the orthorhombic GdSeO₃Cl(010) surface in Pnma (thickness t = 10.5 Å) was studied in PBEsol, where its average nearest-neighbor distance equals 1.967 angstrom, its extent of the slab's atomic coordinates along the surface normal equals 9.544 angstrom and its shortest interatomic contact equals 1.680 angstrom.

An ultrathin sheet of rhombohedral UO₂F₂ (uranyl fluoride) in R3̄m (1L) was studied in HISS, where its calculated band gap Eg equals 6.53 eV.

Within r2SCAN, tetragonal YCoRhB₂C in I4̄m2 is found to have a calculated band gap Eg of 0.00 eV.

Within r2SCAN+SOC, triclinic ZnTa₂SO₅ in P1 (dopant pair: middle) (remark: doubtful: the reference from which the result counts may be unsound) is found to have an energy of the pair relative to the two isolated defects of 0.160 eV.

Within r2SCAN, As substituting for N (site 2 of 4) in ScIn3N4 in R3m (1 in 16) is found to have a calculated gap between the highest occupied and lowest unoccupied levels of 0.042 eV.

the orthorhombic SiSn(100) surface in Pmna (slab thickness 6.3 Å, H-passivated) was studied in HSEsol+SOC, where its calculated Eg^dir equals 1.594 eV.

Within PBEsol, monoclinic Zr₃N₂ (zirconium nitride) in C2/m is found to have a N(E) within ~0.4 eV of EF of 0.444 states/eV per atom.

Within r2SCAN, the (11-20) surface of ZnAlSbTe in R3m (6.5 Å film) is found to have an E_surf of 0.51 J m⁻².

Neutral Al on the W site (14-fold site) in tetragonal Nb-W-Al compound Nb₅W₄Al in P4/mmm (supercell size: 40 atoms) was studied in r2SCAN, where its N(E) within ~0.4 eV of EF equals 0.632 states/eV per atom.

A neutral Br vacancy (next to 1 Cu) in CuZrBr6 in C2 (32-atom cell) was studied in PBEsol+DMFT, where its highest long-lived on-site d-electron moment in the paramagnetic (PM) phase equals 0.003 μB and its largest equal-time local magnetic moment of any d shell equals 0.129 μB.

Within r2SCAN, FeAuSb4 in P21/c is found to have a N(E) within ~0.4 eV of EF of 0.503 states/eV per atom, an isotropic shear modulus μ (Hill approximation) of 40.05 GPa, a polycrystalline Young's modulus (Hill) of 103.8 GPa, a VRH Poisson's ratio of 0.296, a longitudinal wave velocity of the polycrystalline aggregate of 3.913 km s⁻¹ and a vt (polycrystal) of 2.104 km s⁻¹.

the hexagonal Ca-Sn compound Ca₃Sn(101̄1) surface in P6₃/m (thickness t = 12.4 Å) was studied in HSEsol, where its work function equals 3.27 eV.

Within optB88-vdW, the orthorhombic W-Mo compound WMo(010) surface in Cmme (thickness t = 4.5 Å) is found to have a calculated band gap Eg of 0.00 eV.

Within PBEsol, a neutral Sc vacancy (site 3 of 3) in Sc5ZrSb6 in C2/m (48-atom cell) is found to have a N(E) within ~0.4 eV of EF of 0.288 states/eV per atom.

rhombohedral Ge₃NO₄F₃ in R3 was studied in rev-vdW-DF2, where its mean atomic volume equals 16.6 A^3/atom.

N substituting for O (next to 2 Hf and 1 Mn) in HfMnO4 in P2/c (1 in 16) was studied in r2SCAN+rVV10 (remark: not the ground state), where its total spin magnetic moment of the cell equals 11 μB and its maximum atom-resolved spin moment equals 2.576 μB.

Neutral Si on the Au site (site 1 of 3) in tetragonal Sr₂Au₄ZnSi₃ (strontium gold zinc silicide) in P4̄m2 (supercell size: 30 atoms) was studied in N12, where its N(E) within ~0.4 eV of EF equals 0.385 states/eV per atom.

Within r2SCAN, Zr substituting for Ti (6-fold site) in Ti4Cu2O in Fd-3m (1 in 16) is found to have a N(E) within ~0.4 eV of EF of 0.623 states/eV per atom, a spin polarization near EF of -19.90 %, a total spin magnetic moment of the cell of 8.524 μB and a maximum atom-resolved spin moment of 0.418 μB.

Experimentally, CrN (Fm-3m) has a density of 6.18 g/cm³ (X-ray). tetragonal CrN (chromium nitride) in I4/m was studied in PBEsol, where its lattice parameter a equals 7.491 angstrom, its unit-cell parameter c equals 3.067 angstrom, its crystal density equals 5.095 g/cm3, its average nearest-neighbor distance equals 1.810 angstrom and its shortest interatomic contact equals 1.810 angstrom.

Within HSE06, tetragonal Mn-Pd-Al compound MnPd₄Al₅ in P4/mmm is found to have a net magnetization of 0.33 μB/atom.

Within r2SCAN+D3(BJ)-ATM, monoclinic MgCd₅Zn₆S₉Se₃ in Cm (dopants close together) is found to have a calculated width of the largest electronic gap close to EF of 1.139 eV and a calculated gap between the highest occupied and lowest unoccupied levels of 1.139 eV.

Within SG4, Sb substituting for Mo in MoP2 in Cmc21 (1 in 12) is found to have a N(E) within ~0.4 eV of EF of 0.269 states/eV per atom.

Within r2SCAN, NbMoCo2Si2 in Pmn21 is found to have a mean atomic volume of 12.8 A^3/atom.

triclinic SnGe₄Si in P1 was studied in rev-vdW-DF2, where its N(E) within ~0.4 eV of EF equals 0.056 states/eV per atom.